gaseous BHF2, name: difluoroborane | G0W0@ωB97X-D3(BJ)//ωB97X-D3(BJ) (remark: not checked against measurements) | IE of occupied level 6, numbered from the top with degenerate levels merged 20.7 eV | IE of occupied level 7, numbered from the top with degenerate levels merged 38.4 eV | IE of occupied level 8, numbered from the top with degenerate levels merged 39.2 eV